Computed values

Calculations on a Ga atom (with a share of the trapped electrons; neighbours O at 1.84, 1.87 and 1.88 Å; nearest metal In at 2.63 Å; 5.1 Å from the defect) at interstitial H (charge -1; as a hydroxyl; nearest metals Zn at 2.3 Å, Ga at 2.3 Å, In at 2.6 Å, Ga at 2.7 Å and Ga at 3.2 Å) in InGaZnO4 (amorphous) with HSE06 on r²SCAN geometries (remark: such values missed their lab check; a learned potential made the glass; it may ionize in a larger cell; metals trap two of the electrons, and in HSE06 such forms are almost never as stable as charge +1; includes a lasting rearrangement of the glass; the sign means little, as η is near 1) yield a NQCC C_Q for Ga-71 of 7.8 MHz and an asymmetry parameter of the nuclear quadrupole interaction of 0.90.